{"formula": "GaIr3", "sg": "#194", "xc": "DFT (PBE)", "crystallographic density D_x [g/cm³]": 18.38, "mean distance to the closest neighbouring atom [angstrom]": 2.712, "unit-cell edge length a [angstrom]": 5.543, "cell parameter along the c axis [angstrom]": 4.390, "average distance from the Ir site to its 12 nearest neighbors [angstrom]": 2.745}